Simulation summary

GGA-PBEsol run on thoria (ThO2) (space group Fm-3m, #225), pressure: 3 GPa finished: calculated smallest direct gap = 4.519 eV [experimental value: ThO2 (Fm-3m) at ambient pressure: band gap 5.75 eV]